DFT results

[TASK] W_Hf near the a-HfO2/a-InGa3Zn2O8 interface, 0.6 Å from interface 2 in a-HfO2, coordinated by 6 O (remark: one site in one model; one charge is only metastable; the same calculation in HSE06 missed its lab check): transition level above valence band of amorphous InGa3Zn2O8 (+1/0) = 2.85 eV
[r²SCAN] O vacancy with added S near the amorphous Al2O3/amorphous InGa3Zn2O8 interface, in the amorphous Al2O3, 0.7 Å away from interface 1 (remark: one site in one model; one charge is only metastable; includes a wider rearrangement of the stack; an unsure charge correction; its depth differs with its charge; the same calculation in HSE06 missed its lab check): transition level above valence band of amorphous InGa3Zn2O8 (+2/+1) = 3.24 eV